Bi migration by the vacancy mechanism in Nb2N (P-31m) (on Nb's site, paired with a vacancy of Nb) was studied in r²SCAN, where its Bader charge on Bi in the most stable configuration equals -0.61 e, its μ(Bi) in the lowest-energy state equals 0 Bohr magnetons, its ground-state relaxation volume equals 5.3 Å³, its shortest Bi–Nb interatomic distance in the most stable configuration equals 2.70 Å and its shortest Bi–N interatomic distance in the most stable configuration equals 3.13 Å.